Calculated properties

DFT-LDA gives Hf2W2N5 (#12) (ε_biax = +1.5% in the (001) plane) an average DOS within approximately ±0.2 eV of the Fermi level of 0.217 states/eV per atom, an E(ε) − E(0) of 8.639 meV per atom and an avg. in-plane stress (+ = tension) of 8.454 GPa.

PET-OMAD-S (machine-learned potential) predicts that beta-SiC (sheared by +3% between the [001] and [110] axes) has an E(ε) − E(0) of 6.464 meV per atom and a shearing stress of 6.679 GPa.

EAM (force field) predicts that Ta4Co7Ni (C2/m) has a wavenumber of the lowest-lying optical phonon at the Brillouin zone centre (negative if imaginary) of 62.76 1/cm.

GFN1-xTB (tight binding) predicts that CuAu-ordered GaAlAs2 (#115) has an average volume per atom of 22.8 A^3/atom.

DFT (PBEsol) predicts that AlCu (#194) has a calculated E_g of 0.00 eV. In the lab, AlCu (body-centered orthorhombic) shows a band gap of 0 eV (metallic, no gap).

DFT (PBEsol) predicts that WMoN2 (#26) has a cell length a of 2.837 Å, a b of 4.933 Å, a c-axis length of 5.672 Å, a ρ of 12.88 g/cm^3, a ⟨d_NN⟩ of 2.146 Å and a minimum first-shell coordination distance d_min of W of 2.139 Å.

DFT (PBEsol) gives Cu6AsPO8 (#195) a ρ of 5.847 g/cm^3, a ⟨d_NN⟩ of 1.820 Å, a cell length a of 5.590 Å and a mean Cu-site bond distance (CN = 4) of 2.119 Å.

DFT (PBE) gives AlBN2 (#156) (ε_biax = -2.4% in the (0001) plane) a static dielectric constant of 9.8.